First-principles data

Within the study of a defect in DD-RSH-CAM (with r²SCAN+rVV10's lattice and size correction), interstitial In in AgZnGaTe3 in Cm is found to have a depth of the defect donor level below the conduction band edge (DD-RSH-CAM functional) of 0.19 eV, a defect acceptor level above the VBM (DD-RSH-CAM) of 1.10 eV and a depth of the deepest CTL from the closest band edge (DD-RSH-CAM functional) of 0.19 eV.
H_i in Ca5Ga6O14 in Cmc21, #36 was studied in the study of a defect in DD-RSH-CAM (with r²SCAN's lattice and size correction), where its depth of the defect donor level below the conduction band edge (DD-RSH-CAM functional) equals 1.27 eV, its defect acceptor level above the VBM (DD-RSH-CAM) equals 5.64 eV, its depth of the deepest CTL from the closest band edge (DD-RSH-CAM functional) equals 1.27 eV and its DD-RSH-CAM formation energy of H_i⁺ at the VBM referenced to H2 gas equals -4.23 eV.